- natrotantite (Na₂Ta₄O₁₁), Ni_Ta defect, site 18e at 0.36 0 0.25: r2SCAN with HSE06 band edges (remark: further charges may be stable) free-to-bound emission linewidth at 300 K (hole capture in charge state -3) 0.64 eV
- tetragonal BaTiO3 in P4mm, Ru on Ti's site: HSE06 hybrid DFT (remark: By its imaginary polar vibration the perfect crystal would distort at 0 K, and these numbers are for the undistorted form) free-to-bound emission linewidth at 300 K (electron capture in charge state +1) 0.64 eV